crystal & space group & case & theory & result \\
\hline
Ti3Se4(12-31) surface & P63/m, no. 176 & - & r2SCAN & surface energy σ 0.7 J m⁻² \\
Bi2TeO6 & Pbca & temperature: 300 & Boltzmann equation in PET-MAD, on a structure that the potential relaxed and DFT didn't & ratio of coherences' conductivity κ_C to total lattice thermal conductivity at 300 K (Boltzmann equation, machine-learned force field) 15.46 %; 4-phonon scattering normalised by total scattering for heat-transporting modes at 300 K (phonon Boltzmann equation, MLFF) 7.9 %; Λ_50 at 300 K (phonon BTE, MLIP) 7.0 nm; phonon thermal conductivity along a at 300 K from the BTE with MLIP force constants 3.41 W m-1 K-1; lattice thermal conductivity along the b axis at 300 K from the Boltzmann transport equation with a machine-learning potential 3.94 W m-1 K-1; c-axis lattice thermal conductivity at 300 K from the Boltzmann transport equation with a machine-learned potential 1.59 W m-1 K-1 \\
ZnGaAs3 & Pnn2 & (301) surface & r2SCAN & surface energy σ 0.6 J m⁻² \\
Tc3Ge & P63/mmc & (10-10) surface & r2SCAN & surface energy σ 1.5 J m⁻² \\
InGa2N3 & Cmc21, no. 36 & - & G0W0@r2SCAN (with r2SCAN's spin-orbit coupling added) & computed direct bandgap E_g,dir (G0W0 with SOC) 2.27 eV; computed offset of the smallest direct gap above the band gap in G0W0 with SOC 0.00 eV \\
Bi2Ti4O11 & C2/c, no. 15 & - & MPB, on r2SCAN with the gap of HSE06 & lower wavelength bound of a waveguide's anomalous-dispersion regime 644 nm \\
VCr3B8 & Pm, no. 6 & - & PBEsol & D_calc 5.21 g/cc; ΔE vs. competing phases 36 meV atom⁻¹; density of states at the Fermi level 0.47 per eV per atom \\
ScRuNOF6 & Cm, no. 8 & - & optB86b-vdW & net spin moment 0.0 Bohr magnetons per atom \\
In5Se2S4 & C2/m, no. 12 & - & PBEsol & volume per atom 23 Å³ per atom \\
Ta2Mo4C3N3 & Pmm2, no. 25 & spin-orbit: if heavy & Ziman's formula (on r2SCAN's electron-phonon coupling, with PBEsol's spin-orbit correction) & d ln ρ_e-ph/dT at T = 300 K (r2SCAN, SOC-corrected where applicable) 0.480 % per K \\
Ba4IrO6 & R-3c, no. 167 & - & r2SCAN & formation energy per atom -2.4 eV atom⁻¹ \\
zinc-blende AlP & F-43m, no. 216 & - & r2SCAN & absorption length at 30.4 nm (TDDFT) 256.4 nm; absorption length at 58.4 nm (TDDFT) 70.4 nm; TDDFT reflectance at 30.4 nm 0.16 %; TDDFT reflectance at 58.4 nm 5.2 % \\